First-principles data

When Ag$_3$AuAl$_4$S$_2$Te$_6$ [P1, #1] is calculated with GGA-PBEsol (remark: doubtful: the cell and its end members may not have kept one structure), the alloy formation enthalpy from the P1 parent compounds Ag$_2$Al$_2$STe$_3$ and Au$_2$Al$_2$STe$_3$ is 4.217 meV/atom. When AgAuAl$_2$STe$_3$ [P1, #1] is calculated with PET-OMAD-S+D3(BJ) (machine-learned potential) (remark: doubtful: the cell and its end members may not have kept one structure), the alloy formation enthalpy from the P1 parent compounds Ag$_2$Al$_2$STe$_3$ and Au$_2$Al$_2$STe$_3$ is 9.741 meV/atom.